formula & theory & compression modulus [GPa] & experiment \\
\hline
rock-salt ZrN & r2SCAN+rVV10 & 269 & bulk modulus = 248 GPa \\